Calculations on gaseous Sn(OMe)⁻ (triplet, anion of: methoxotin) with B2GP-PLYP-D3(BJ)//ωB97X-D3(BJ) (remark: the singlet is spin-contaminated, so the true gap is probably about twice this) yield a singlet energy relative to the triplet (without ZPE) of 0.21 eV. With r2SCAN-D4//ωB97X-D3(BJ), we obtain for gaseous TiF2Cl⁻ (triplet, anion of: chlorodifluorotitanium) (remark: the singlet is spin-contaminated, so the true gap may differ much; a ground state's spin is unsure) a singlet energy relative to the triplet (without ZPE) of 0.09 eV. With PBE0-D3(BJ)//ωB97X-D3(BJ), we obtain for gaseous TiF(OH) (name: fluoro(hydroxo)titanium) (remark: the singlet is spin-contaminated, so the true gap is probably about twice this) a singlet energy relative to the triplet (without ZPE) of 0.48 eV. With r2SCAN-D4//ωB97X-D3(BJ), we obtain for gaseous As(NH2) (name: amidoarsenic) (remark: the singlet is spin-contaminated, so the true gap may differ much; a ground state's spin is unsure) a singlet energy relative to the triplet (without ZPE) of 0.13 eV.